First-principles data

Calculations on the reaction Ru(Me-amd)2(CO)2* + O* → Ru(CH3NC(CH3)NCH2)(Me-amd)(CO)2* + OH* on Ru(0001) (Me-amd: N,N'-dimethylacetamidinate) with rev-vdW-DF2 (remark: this method puts whole depositions too far uphill) yield a reaction energy (each species adsorbed separately) of -0.83 eV.